Computed values

* cyclo[CH(SiH)CHCHCHCH](ad) → C5H5(ad) + SiH(ad) step on the Si termination of hexagonal MoSi2(10-11): rev-vdW-DF2 (remark: not checked against measurements) reaction energy (each species adsorbed separately) 0.30 eV
* antipolar orthorhombic (Pbca) HfO2 with Mg on 3.12% of the cation sites and compensating vacancies on 1.56% of the O sites, clamped to the polar phase's (001) plane at +3% biaxial strain, in its own lowest orientation, one quasi-random Hf31MgO63 cell: PBEsol (remark: not checked against measurements) shortest edge of the pseudocubic cell 4.878 Å, middle edge of the pseudocubic cell 5.166 Å, longest edge of the pseudocubic cell 5.377 Å
* an O vacancy holding one H in amorphous InGaZnO4, charge -1, with H bonded to Zn at 1.68 Å, In at 1.99 Å, and 2.80 Å from the nearest O: r2SCAN (remark: a learned potential made the glass; this method's wavenumbers just missed their lab check) highest harmonic wavenumber of H 1284 cm-1, Bader charge of H -0.45 e
* Si(100)-2×1:H, with a single H on every dimer atom, TiI4 adsorbed, 1.18 nm² periodic slab, gas held at 10 Pa: transition-state theory on HSE06-D3(BJ)//r2SCAN+rVV10 (remark: not checked against measurements) log10 of the equilibrium fractional coverage by the intact molecule, ignoring reactions (250 °C) -6.6
* elemental rhodium (Rh) in Fm-3m, no. 225, 3-layer microtwin on (111), both interfaces combined: PBEsol on r2SCAN geometries (remark: not checked against measurements) fault energy 211 mJ/m²
* gaseous W(CO)5(OH2)⁺, doublet, cation of: aquapentacarbonyltungsten: ωB97X-D3(BJ) zero-point energy 1.781 eV
* amorphous 2:1:1 indium-gallium-zinc oxide, Zn atom (neighbours O at 1.90, 1.91, 2.05 and 2.31 Å; nearest metal Ga at 3.21 Å; 3.06 Å from the defect) at an O vacancy (charge +2; the missing O was bonded to 3 In and 1 Zn; nearest metals In at 2.1 Å, In at 2.4 Å, Zn at 2.5 Å, In at 2.8 Å and Zn at 3.1 Å): r2SCAN (remark: such values missed their lab check; a learned potential made the glass; includes a lasting rearrangement of the glass) quadrupole coupling C_Q of ⁶⁷Zn 32.2 MHz, field-gradient asymmetry η 0.79
* amorphous Si3N4 with 4.3 NH2 and 4.3 NH per nm², reaction N-H* + SiMe2(nOct)(NMe2) → N-SiMe2(nOct)* + HNMe2 (SiMe2(nOct)(NMe2) = (dimethylamino)dimethyl(octyl)silane), 2.33 nm² cell: rev-vdW-DF2//r2SCAN+rVV10 (remark: r2SCAN+rVV10 missed its lab check on barriers; its edge-sharing tetrahedra may be unusually reactive; one patch of a glass that a learned potential made; the slab has a lower form) activation barrier (from the adsorbed state) 1.43 eV, transition-state energy (relative to the separated reactants) 0.47 eV
* the gas-phase reaction NiI2 + NH3 → NiI(NH2) + HI: transition-state theory on PBE0-D3(BJ) (remark: not checked against measurements; the saddle lies below the separated products; the barrier from the reactants' complex may be much higher) log10 of the rate per molecule in s⁻¹ under 100 Pa of the co-reactant (200 °C) -5.1, log10 of the rate per molecule in s⁻¹ under 100 Pa of the co-reactant (300 °C) -3.4, log10 of the rate per molecule in s⁻¹ under 100 Pa of the co-reactant (400 °C) -2.2
* amorphous In-Ga-Zn oxide (In:Ga:Zn = 1:4:1), Ga atom (bonded to 4 O at 1.82 to 1.90 Å) (the 2nd highest in coupling of 3 such), defect-free, quenched sample 1: r2SCAN with semicore states (remark: such values missed their lab check; a learned potential made the glass) quadrupole coupling C_Q of ⁷¹Ga -13.4 MHz
* HfOs2 in P63/mmc, no. 194, r2SCAN lattice parameters and atomic positions: LAK + Boltzmann transport with a constant mean free path (remark: the same calculation in r2SCAN missed its lab check) apparent carrier density from the size of the mean Hall coefficient at 295 K 3.62 ×10²² cm⁻³, Hall mobility at 295 K per nm of mean free path 1.11 cm²/(V s)
* magnesium monoxide (MgO) in Fm-3m, no. 225, gadolinium atom occupying a magnesium lattice site (GdMg): r2SCAN Bader charge of the Gd atom (defect charge +1) 2.05 e
* CH3Cl adsorbed on Si-terminated MnP-type RhSi(011) (axes b < a < c): rev-vdW-DF2 (remark: this method missed its lab check on binding energies) harmonic free energy of adsorption at 10 Pa (200 °C) 0.61 eV, harmonic free energy of adsorption at 10 Pa (300 °C) 0.82 eV, harmonic free energy of adsorption at 10 Pa (400 °C) 1.02 eV
* the 180° domain wall on (010) in polar orthorhombic (Pca21) HfO2, with the tetragonal pattern kept and the polar layers in register, at +2% biaxial strain across the polar axis: r2SCAN+rVV10 (remark: not checked against measurements) calculated band gap (of a single domain, on the supercell's k-mesh) 5.0 eV, calculated band gap (with the walls, on the supercell's k-mesh) 4.9 eV, valence band edge relative to a single domain's 0.03 eV, conduction band edge relative to a single domain's 0.00 eV
* the reaction CHCO* → CHC* + O* on Mo(111): rev-vdW-DF2 C-O distance in the transition state (breaking bond) 1.88 Å, magnitude of the transition state's imaginary frequency (rigid slab) 471 cm-1, net Bader charge on the adsorbate in the transition state -2.04 e, zero-point correction to the forward barrier -0.05 eV
* Bi2Ge3Te6 in R3m, no. 160, r2SCAN lattice parameters and atomic positions: HSE06 (remark: without dispersion, so weakly bound layers or chains may lie too far apart; its Fermi surface is small, so slight doping could change this greatly; it has a gap, or nearly one, in some functional, so may be no metal; this method found a gap on its coarse mesh, which may be false) product ρλ of resistivity and mean free path (constant mean free path, along a) 345 ×10⁻¹⁶ Ω m², product ρλ of resistivity and mean free path (constant mean free path, along c) 561 ×10⁻¹⁶ Ω m², product ρλ of resistivity and mean free path (constant mean free path, from the conductivity's mean over directions) 396 ×10⁻¹⁶ Ω m²